Crystal & Case & Method & Remark & Result \\
\hline
rock-salt TiN(001) / bcc Mo(110) junction & lower crystal first, 5:7 ratio of surface cells, max. strain 2.6%, 9° between close-packed directions of adjacent crystals & RPBE & the same calculation in r2SCAN missed its lab check; an idealized interface & work of adhesion (WoA) at the bottom TiN/top Mo interface 2.07 J/m2 \\
the C40 TaSi2(0001) / 7 atomic planes of Ta-terminated rock-salt TaN(111) / C40 TaSi2(0001) junction & listed from the bottom up, matched at 3:7:3 surface cells, strained by up to 0.4%, each crystal's close-packed rows turned from the last one's by 17° then 17° & PBEsol & the same calculation in r2SCAN missed its lab check; an idealized interface & Wa, TaN/overlying TaSi2 interface 4.99 J/m2 \\
C11b WSi2(110) / 4 atomic planes of bcc Ta(110) / C11b WSi2(110) junction & stacking sequence from the bottom, 3:7:3 surface-cell match, coherency strain at most 1.9%, relative azimuthal rotation of close-packed rows between neighbours 6° then 6° & RPBE & the same calculation in r2SCAN missed its lab check; an idealized interface & W_adh between Ta and the upper WSi2 slab 4.04 J/m2 \\
fcc Cu(111) / Ti-terminated C49 TiSi2(010) junction & stacking listed from the bottom, 16:7 coincidence supercell, up to 0.5% strain, close-packed rows aligned & RPBE & the same calculation in r2SCAN missed its lab check; an idealized interface & work of adhesion between bottom Cu and top TiSi2 1.97 J/m2 \\
MnP-type NiSi(010) on both sides of 7 atomic planes of N-terminated rock-salt TiN(111) & stacking sequence from the bottom, 4:15:4 surface-cell match, coherency strain at most 3.7%, relative azimuthal rotation of close-packed rows between neighbours 5° then 5° & r²SCAN & this method missed its lab check; an idealized interface & Wa, TiN/overlying NiSi interface 2.54 J/m2 \\
Cu(111) under a methylated silica monolayer that faces it with 4 methyl groups per Si8O12 cell & model of a low-dielectric-constant material & r²SCAN+rVV10 & not checked against measurements; an idealized interface & thermodynamic work of adhesion 0.193 J/m2 \\
hcp Ru(0001) / one sheet of h-BN / hcp Ru(0001) junction & stacking order bottom→top, 13:16:13 surface-cell matching, strains up to 1.4%, each layer's close-packed direction rotated by 14°, then 14°, relative to the one beneath, sheet aligned by its zigzag rows & vdW-DF-cx & the same calculation in r2SCAN missed its lab check; an idealized interface; a layer is distorted or partly rebuilt & work of adhesion (between the h-BN and the upper Ru) 1.11 J/m² \\
fcc Cu(111) / Lu-terminated C15 Al2Lu(111) junction & lower crystal first, 13:3 ratio of surface cells, max. strain 1.7%, 16° between close-packed directions of adjacent crystals & RPBE & the same calculation in r2SCAN missed its lab check; an idealized interface & work of adhesion between bottom Cu and top Al2Lu 2.20 J/m2 \\
Ru(0001)/TaN(111)(7 atomic planes, N-terminated, rock salt)/Ru(0001), with hcp Ru on both sides & stacking sequence from the bottom, 4:3:4 surface-cell match, coherency strain at most 0.3%, relative azimuthal rotation of close-packed rows between neighbours 30° then 30° & r²SCAN & this method missed its lab check; an idealized interface & W_adh (TaN/upper Ru) 1.72 J/m2 \\
the fcc Ir(111) / one sheet of graphene / fcc Ir(111) junction & listed from the bottom up, matched at 13:16:13 surface cells, strained by up to 0.2%, each crystal's close-packed rows turned from the last one's by 14° then 14°, the two leads aligned, taking the sheet's zigzag rows & vdW-DF-cx & the same calculation in r2SCAN missed its lab check; an idealized interface; a layer is distorted or partly rebuilt; a lower structure may exist & work of adhesion (between the graphene and the upper Ir) 1.35 J/m² \\
the C11b WSi2(110) / 7 atomic planes of Ta-terminated rock-salt TaN(111) / C11b WSi2(110) junction & listed from the bottom up, matched at 3:7:3 surface cells, strained by up to 3.4%, each crystal's close-packed rows turned from the last one's by 19° then 19° & PBEsol & the same calculation in r2SCAN missed its lab check; an idealized interface; a lower structure may exist & Wa, TaN/overlying WSi2 interface 5.11 J/m2 \\
bcc Ta(110) / C54 TiSi2(001) junction & bottom first and top last, 10:4 matched surface cells, strain ε_max = 0.9%, close-packed directions offset by 4° from each crystal to the one above, unit cell with a shortest and c longest & RPBE & the same calculation in r2SCAN missed its lab check; an idealized interface & work of adhesion between bottom Ta and top TiSi2 3.63 J/m2 \\
bcc Mo(110) / C11b Re2Al(103) junction & stacking listed from the bottom, 6:2 coincidence supercell, up to 2.8% strain, close-packed rows aligned & PBEsol & the same calculation in r2SCAN missed its lab check; an idealized interface & work of adhesion between bottom Mo and top Re2Al 6.09 J/m2 \\
Ru (hcp)/HfN (rock salt, 4 atomic layers)/Ru (hcp) stack in the (0001)/(001)/(0001) orientation & stacking sequence from the bottom, 5:3:5 surface-cell match, coherency strain at most 2.3%, relative azimuthal rotation of close-packed rows between neighbours 14° then 14° & PBEsol & the same calculation in r2SCAN missed its lab check; an idealized interface & W_adh (HfN/upper Ru) 2.67 J/m2 \\
Ir(111) under a methylated silica monolayer that faces it with 4 methyl groups per Si8O12 cell & a model of a low-k dielectric & RPBE+D4 & not checked against measurements; an idealized interface & thermodynamic work of adhesion 0.251 J/m2 \\
the fcc Cu(111) / Al3-terminated C15 Al2Ca(111) junction & listed from the bottom up, matched at 19:4 surface cells, strained by up to 1.2%, each crystal's close-packed rows turned from the last one's by 23° & r²SCAN & this method missed its lab check; an idealized interface; a layer is distorted or partly rebuilt & work of adhesion between bottom Cu and top Al2Ca 2.53 J/m2 \\